Calculated properties

An ordered monolayer of the carboxylic acid C13H26O2 (R-COOH → RCOO* + ½ H2, R = dodecyl) on bare WC(0001), ending in W (3.9 molecules per nm², 2 per cell) was studied in rev-vdW-DF2 (remark: not checked against measurements), where its work function of the bare surface equals 5.16 eV.
An ordered monolayer of C6H6O (R-OH → RO* + ½ H2, R = phenyl) on unfunctionalized NiAl(110) (coverage 4.33 molecules nm⁻², 2 per surface cell) was studied in optB88-vdW on rev-vdW-DF2 geometries (remark: not checked against measurements; noisy by about 0.05 eV), where its work function of the bare surface equals 4.88 eV.
An ordered monolayer of the thiol C6H6S (R-SH → RS* + ½ H2, R = phenyl) on bare θ-TaN(0001), ending in Ta (4.48 molecules per nm², 2 per cell) was studied in rev-vdW-DF2 (remark: not checked against measurements), where its work function of the bare surface equals 5.28 eV.
An ordered monolayer of the carboxylic acid C12H24O2 (R-COOH → RCOO* + ½ H2, R = undecyl) on pristine Al(111) (coverage 4.15 molecules nm⁻², 2 per surface cell) was studied in optB88-vdW on rev-vdW-DF2 geometries (remark: not checked against measurements; noisy by about 0.05 eV), where its work function of the bare surface equals 4.21 eV.